Simulation summary

Hf₅Al₃C in P6₃/mcm, No. 193 by r2SCAN meta-GGA -> density ρ 10.09 g/cm³, E_hull (compound itself excluded from the hull) 71 meV atom⁻¹, E_coh 6.10 eV per atom, DOS(E_F) 0.67 per eV per atom
Ba3PdAs2 in Pnma by r2SCAN+rVV10 -> bulk modulus K 37 GPa
PdAuSn₂ in P3̄m1, No. 164 by r2SCAN meta-GGA -> net magnetization 0.00 Bohr magnetons per atom
In₂TeSe₂ in I4₁md, No. 109, (110)-oriented surface by r2SCAN+rVV10 -> surface energy 0.51 J m⁻²